DFT results

Compound & Symmetry & System & Functional & Surface energy γ [J/m2] \\
\hline
TiCuGeSi & P4/nmm & (100) surface, 5.4 Å film & CHGNet 0.3.0 (machine-learned potential) & 1.1 \\